Computed values

When Fe2Pt5Ni3 [P4/mmm] is calculated with EAM (force field), the bulk modulus is 212 GPa.
We ran PET-MAD-S 1.6 (machine-learned potential) on tetragonal V2TiGa2 [P4/mbm, no. 127] and found that its bulk modulus is 147 GPa.